Simulation summary

Formula & Symmetry & System & Theory & Result \\
\hline
ordered In$_{0.8}$Al$_{0.2}$P$_{0.8}$As$_{0.2}$ & Imm2, no. 44 & Si$_{\mathrm{In}}$ (site 3 of 4), substituted fraction x = 1/20 & r2SCAN meta-GGA & unit-cell parameter a 4.116 Å; unit-cell parameter b 4.131 Å; cell length c 29.28 Å; mean dopant–neighbour distance over the 4 closest atoms 2.300 Å; relative change in mean atomic volume -0.900 % \\
BaPt & P63/mmc & (11-20) surface, 10.0 Å film & SCAN+rVV10 & vacuum work function 2.38 eV \\